Simulation summary

aqueous-phase ligand exchange [Cu(H2O)4]⁺ + C5HF6O2⁻ → [Cu(C5HF6O2)(H2O)2] + 2 H2O, ligand, in any protonation state: hexafluoroacetylacetonate | r²SCAN-D4/SMD//B3LYP-D4 with 12 explicit outer waters (remark: the same calculation in ωB97M-V/SMD missed its lab check; the method's mean absolute error on like measurements is 1.9 log units) | decadic logarithm of the complexation constant at 25 °C 5.4
gaseous SbO, name: antimony monoxide | ωB97M-V//ωB97X-D3(BJ) (remark: not checked against measurements) | ionisation energy (vertical) 8.18 eV | adiabatic ionisation energy 8.13 eV | EA_vert 1.43 eV | adiabatic EA 1.52 eV | vertical detachment energy (VDE) of the anion 1.58 eV
platinum dialuminide (PtAl2) (space group Fm-3m), Pt self-interstitial, most favourable hollow-site position identified, excluding dumbbell configurations | RPBE + dilute-defect thermodynamics (remark: not checked against measurements) | apparent defect formation energy at 300 °C, stoichiometric composition 0.57 eV | Arrhenius formation energy at 300 °C in Al-rich material (0.2 at.% excess Al) 1.36 eV | Arrhenius formation energy at 300 °C in Pt-rich material (0.2 at.% excess Pt) 0.00 eV
CNC(CH3)NCHO(ads) → CNC(CH3)NCO(ads) + H(ads) on the Ir(111) surface | rev-vdW-DF2 (remark: not checked against measurements) | energy change of the surface reaction, each species adsorbed on its own -0.24 eV